PBEsol gives Cd5Zn2Te7 in R3m a hole mass (harmonic mean over directions) of 0.150 m_e. HSE06 gives Pb3In2O6 in I4/mmm a density of 8.919 g/cm³, a mean distance to the nearest neighbour of 2.187 Å, a lattice constant a of 4.123 Å, a lattice constant c of 20.75 Å and a mean distance from the Pb site to its first shell of neighbours of 2.589 Å. LDA gives cubic NaTaO3 (remark: doubtful) a hole mass (harmonic mean over directions) of 1.581 m_e. r2SCAN gives In4SnC2Se in P-6m2 a volume of 19.1 Å³ per atom. r2SCAN predicts that La4NiPt3Sn2 in Cm (+2% biaxial strain in the (010) plane) has a density of states within about 0.2 eV of the Fermi level of 0.603 states/eV per atom, an energy relative to the unstrained cell of 6.196 meV/atom and a mean in-plane stress, positive in tension of 1.968 GPa. r2SCAN gives HfZrTiN3 in P2/m an energy of formation of -1.96 eV per atom. r2SCAN gives Sn6H16O4P2 in P-1 (+0.75% biaxial strain in the (100) plane) a mean electron mass of 0.59 electron masses. HSE06 predicts that anti-rutile Ti2N (uniaxial [001] strain of -3%) has a density of states within about 0.2 eV of the Fermi level of 0.335 states/eV per atom, an energy relative to the unstrained cell of 16.21 meV/atom and a uniaxial stress, positive in tension of -14.77 GPa.